Simulation summary

Mg8NiRh2 (space group C2/m) by r2SCAN → real relative permittivity (n² − k²) at 633 nm -3.3, ε″(633 nm) 16
Mo2SiP (space group Imm2) by r2SCAN → real relative permittivity (n² − k²) at 633 nm 11, ε″(633 nm) 17
Mg3FeAl12Si4O36B4 (space group Pm) by r²SCAN+U → magnetic moment 0.00 Bohr magnetons per atom
Pd3Mg9Sr (space group C2/m) by r2SCAN → cell volume per atom 20.8 Å^3/atom
CuBa2TeS5 (space group Cmc21) by r²SCAN+rVV10 → average QTAIM charge of Ba 1.48 e, average QTAIM charge of Cu 0.62 e, average QTAIM charge of Te 1.22 e, average QTAIM charge of S -0.96 e
HfZrCo (space group Fddd) by r2SCAN → average QTAIM atomic volume of Hf 18.5 Å³, average QTAIM atomic volume of Zr 16.9 Å³, average QTAIM atomic volume of Co 19.0 Å³
NaICl2 (space group R-3m) by r²SCAN+rVV10 → in-plane electron effective mass m*_ab 1.6 mₑ, m_e*[001] 0.27 mₑ
PtRhFeW (space group I-4m2) by r2SCAN (remark: metallic, and in good metals electrons carry most of the heat) → B/G ratio 1.99, longitudinal acoustic velocity 5.36 km/s, transverse speed of sound 2.94 km/s, average sound velocity 3.28 km/s, Debye temp. 404 K, glass limit of κ_lat 1.1 W m⁻¹ K⁻¹
V12PtGe3 (space group Pmmm) by r2SCAN → orbital-resolved DOS at E_F for V 3d (eV⁻¹ per V atom) 1.17, orbital-resolved DOS at E_F for Pt 5d (eV⁻¹ per Pt atom) 0.23, orbital-resolved DOS at E_F for Ge 4s (eV⁻¹ per Ge atom) 0.016, orbital-resolved DOS at E_F for Ge 4p (eV⁻¹ per Ge atom) 0.15
Cs2Bi2Ga2O7 (space group P-3m1) by r2SCAN → average QTAIM atomic volume of Cs 34.2 Å³, average QTAIM atomic volume of Bi 29.8 Å³, average QTAIM atomic volume of Ga 9.3 Å³, average QTAIM atomic volume of O 17.6 Å³
Fe2La2C3 (space group C2/m) by r2SCAN → logarithmic volume derivative of the magnetic moment 3.07, K 100 GPa
Fe5Rh (space group Cmmm) by r2SCAN → average QTAIM charge of Fe 0.17 e, average QTAIM charge of Rh -0.87 e